zinc-blende GaP (space group F-43m), Ga on P's site, net spin 2 μB at charge 0 and 1 μB at charge -1 / hybrid DFT (HSE06) (remark: the spin is unsure; such values missed their lab check) / emission linewidth at 0 K for hole capture by the -1 charge state: 0.17 eV
monoclinic Ga₂O₃, N_O-Vac_Ga pair, Ga site with 4 O neighbours at a mean 1.84 Å and O site with 3 Ga neighbours at a mean 1.87 Å, magnetic moment 2 μ_B at q = 0 and 1 μ_B at q = -1 / DFT (r2SCAN) (remark: one charge is never the lowest (negative U); the host also self-traps holes; such values missed their lab check) / emission linewidth at 0 K for hole capture by the -1 charge state: 0.47 eV
cubic Y2O3 (space group Ia-3), Bi on Y's site, on the Y site with 6 O neighbours at a mean 2.28 Å, net spin 1 μB at charge -1 and 0 μB at charge -2, in a metastable form at charge -2 / DFT (r2SCAN) (remark: one charge is never the lowest (negative U); the host also self-traps holes; such values missed their lab check) / emission linewidth at 0 K for hole capture by the -2 charge state: 0.42 eV
4H-SiC, Mg_Si-Cᵢ pair, Si_k site, net magnetic moment 0 μB when the charge is 0 and 1 μB when it is -1 / DD-r2SCAN (remark: such values missed their lab check) / emission linewidth at 0 K for hole capture by the -1 charge state: 0.37 eV